Simulation summary

| formula | symmetry | case | theory | remark | result |
|---|---|---|---|---|---|
| PbSi4C5 | No. 44 | - | PET-OMat-S (machine-learned potential) | - | shear modulus (Hill average) 156.5 GPa; Young's modulus (Hill average) 363.0 GPa; Poisson's ratio (Hill average) 0.160; longitudinal speed of sound in a polycrystal 8.502 km/s; transverse speed of sound in a polycrystal 5.410 km/s; elastic Debye temperature 778.0 K |
| ScMnRhPt | No. 216 | - | DFT-PBEsol | - | volume 15.3 Å³/atom |
| Ti2ZnN | No. 63 | - | DFT-PBEsol | - | density of states within about 0.4 eV of the Fermi level 0.544 states/eV per atom |
| 211 MAX phase Zr2AlC | - | - | DFT-PBEsol | - | resistivity at 300 K 19.3 μΩ cm |
| ordered NaGaS0.5Se1.5 | No. 160 | - | HSE06+D3(BJ) | doubtful: it includes the strain energy of another functional's geometry | formation energy -0.11 eV/atom |
| Y2AsN | No. 123 | - | PET-OMat-S (machine-learned potential) | - | volume 20.1 Å³/atom |
| ZrSe2I2 | C2/m | +2% biaxial strain in the (001) plane, other dimensions held | r2SCAN+D3(BJ) | - | mean distance to the nearest neighbour 2.671 Å; shortest distance from Zr to its first shell of neighbours 2.746 Å; longest distance from Zr to its first shell of neighbours 3.081 Å |
| In6P5As | No. 25 | - | DFT-PBEsol | - | volume 25.8 Å³/atom |
| WSnPtS6 | Cm | - | rVV10 | - | shear modulus (Hill average) 21.58 GPa; Young's modulus (Hill average) 54.03 GPa; Poisson's ratio (Hill average) 0.252 |
| GaB4N4P | No. 160 | - | PET-MAD-S 1.6 (machine-learned potential) | - | volume 8.1 Å³/atom |
| ordered Sn0.125Si0.875 | No. 8 | +1.6% (001) biaxial strain, out-of-plane dimension fixed | GW (G₀W₀@HSE06) | - | computed band gap 0.97 eV |
| AgCuAl2Te4 | No. 121 | - | M11-L | - | computed band gap 1.42 eV |
| ZrNbAs2 | No. 187 | - | PET-OMat-S (machine-learned potential) | - | shear modulus (Hill average) 59.19 GPa; Young's modulus (Hill average) 153.9 GPa; elastic constant C11 171.9 GPa; elastic constant C12 87.67 GPa; elastic constant C13 114.1 GPa; elastic constant C33 190.8 GPa |
| Co7Al | No. 225 | +1.5% uniaxial strain parallel to [001] | DFT (LDA) | - | magnetic moment 1.07 μB/atom |
| MgCd3Hg2S6 | No. 156 | +0.8% uniaxial strain parallel to [11-20] | DFT-HSE06 | - | volume 25.3 Å³/atom |
| PtAuAgZn | No. 99 | - | DFT-r2SCAN | - | resistivity from phonons at 300 K (in the basal plane) 4.155 μΩ cm; resistivity from phonons at 300 K (along c) 4.170 μΩ cm; electron-phonon coupling constant λ 0.202; electrons' mean free path at 300 K 27.21 nm |
| KCdF2Br | P4/mmm | - | rSCAN | - | formation energy -2.22 eV/atom |
| Zn2CdHgS3Se | Amm2 | +2.25% biaxial strain in the (100) plane | DFT-HSE06 | - | computed band gap 1.32 eV |
| ordered K0.25Rb0.75HPo | No. 44 | - | DFT-HSE06 | - | volume 34.3 Å³/atom |
| Ga2AlBP4 | No. 156 | +3% (10-10) biaxial strain, out-of-plane dimension fixed | DFT (LDA) | - | computed smallest direct gap 0.551 eV |
| BaSrCaMoO6 | No. 216 | - | DFT-HSE06 | - | volume 14.3 Å³/atom |
| CdPb3S4 | R3m | at 0.5 GPa | SCAN+rVV10 | - | volume 30.8 Å³/atom |
| TiO | No. 189 | -2.4% (10-10) biaxial strain, out-of-plane dimension fixed | DFT-r2SCAN | - | computed band gap 0.00 eV |
| PdCu5 | No. 189 | at the lattice parameters of PdZn5 | BEEF-vdW | - | density of states within about 0.2 eV of the Fermi level 0.372 states/eV per atom |